Q: What does DFT-r2SCAN give for the (001) surface of NiSiO3 in C2/c (7.3 Å film) (remark: doubtful: the cells may differ in a second way, such as a distortion that only some of them made, so their differences needn't come from the stated change)?
A: The surface energy per unit area is 1.41 J/m2.

Task: estimate the DFT-PBEsol result for a (010)-oriented surface of Na<sub>2</sub>CrF<sub>4</sub> in P2<sub>1</sub>/c, no. 14 (18.7 Å thin film).
Answer: surface energy per unit area 0.39 J/m2

Q: What does DFT-r2SCAN give for the (100) surface of Ti5ZnGa2 in I4/mmm (6.0 Å film)?
A: The surface energy per unit area is 1.85 J/m2.

Q: What does DFT-PBEsol give for a (110)-oriented surface of ordered Hf<sub>1.5</sub>Zr<sub>0.5</sub>Pd in P4mm, no. 99 (6.9 Å thin film)?
A: The surface energy per unit area is 2.06 J/m2.

Task: estimate the DFT-PBEsol result for the (110) surface of MgZrIrAl in F-43m (4.5 Å film).
Answer: surface energy per unit area 1.52 J/m2

Q: What does DFT-HSE06 give for a (001)-oriented surface of ScTiNi in Pnma, no. 62 (11.0 Å thin film) (remark: doubtful: it includes the strain energy of another functional's geometry)?
A: The surface energy per unit area is 1.97 J/m2.

Q: What does DFT-PBEsol give for a (001)-oriented surface of PtCuAl<sub>4</sub> in C2/m, no. 12 (7.0 Å thin film)?
A: The surface energy per unit area is 1.90 J/m2.

Task: estimate the HSEsol result for a (11-20)-oriented surface of CaZn in R-3m, no. 166 (10.9 Å thin film) (remark: doubtful: it includes the strain energy of another functional's geometry).
Answer: surface energy per unit area 0.81 J/m2